According to HISS, an O vacancy near the interface of amorphous HfO2 on amorphous In3GaZn2O8 (1.2 Å into the amorphous In3GaZn2O8 from interface 1) (remark: one site in one model; a metastable level in HSE06; the same calculation in HSE06 missed its lab check) has a transition level above valence band of amorphous In3GaZn2O8 (+1/0) of 2.19 eV.
According to r2SCAN, oxygen vacancy with 2 incorporated hydrogen atoms near the interface of amorphous Al$_2$O$_3$ on amorphous In$_3$GaZn$_2$O$_8$ (d$_{int}$ = 0.4 Å (in a-In$_3$GaZn$_2$O$_8$, from interface #1)) (remark: one site in one model; one charge is only metastable; the glass itself may hold the carrier; the passivant doesn't stay bonded at the defect; the same calculation in HSE06 missed its lab check) has a transition level above valence band of amorphous In3GaZn2O8 (+4/+2) of 1.49 eV.